First-principles data

According to DD-PBE0 on HSE06 geometries, a vacancy of Ga in InGaZnO4 (P2/m) (Ga and Zn ordered in rows, charge -2, spin 1/2, about Cs symmetry, nucleus: O with 2 Zn at 1.97 Å and 1 Ga at 2.15 Å, with the most spin) (remark: this charge is never the stable one; a lower, rearranged state exists; the state is in doubt) has an isotropic ¹⁷O hyperfine coupling a of -50.9 MHz, an axial ¹⁷O hyperfine coupling b (A∥ = a + 2b) of -128 MHz, a quadrupole coupling eQVzz/h of ¹⁷O of -14.3 MHz and a net spin on the atom (in its Voronoi cell) of 0.876 electrons. At the transition-state theory on RPBE//r2SCAN+rVV10 level, the reaction O-Mo(NMe2)3* + H2O → O-Mo(NMe2)2(OH)* + HNMe2 (co-reactant's ligand exchange; following O-H* + Mo(NMe2)4 → O-Mo(NMe2)3* + HNMe2; the grafted Mo is bonded to one O of the surface) on α-cristobalite SiO2(101) with 4.9 Q3 silanols (single Si-OH) per nm² (A = 1.63 nm² per surface cell) (remark: r2SCAN+rVV10 missed its lab check on barriers; a lower path may exist; the products lie above the transition state) shows a log10 of the rate of crossing the barrier in s⁻¹ (from the gas at 1 Torr, per free site, 100 °C) of -4.1, a log10 of the rate of crossing the barrier in s⁻¹ (from the gas at 1 Torr, per free site, 200 °C) of -3.0, a log10 of the rate of crossing the barrier in s⁻¹ (from the gas at 1 Torr, per free site, 300 °C) of -2.3 and a log10 of the rate of crossing the barrier in s⁻¹ (from the gas at 1 Torr, per free site, 400 °C) of -1.8.